Calculated properties

* SnGeSeS, sheet: PBE0@PBE CBM depth below vacuum 3.59 eV
* tellurium (No. 221): DFT (PBE) lattice constant a 3.201 Å, ρ 6.460 g cm⁻³, mean nearest-neighbour distance 3.201 Å, minimum distance between any two atoms 3.201 Å [measured: Te (hexagonal-rhombohedral, P3121): density = 6.25 g/cm³]
* Sb2Se2Te (R-3m), neutral H interstitial, under +1% of biaxial strain in the (0001) plane (on the ordered crystal's own axes), 35-atom cell: PBE+D3(BJ) maximum atomic displacement in the host lattice 0.256 Å
* Cd3Se2S (Cmc21), (010) surface, 3.7 Å film: MACE-MPA-0 (machine-learned potential) surface energy per unit area 0.20 J/m²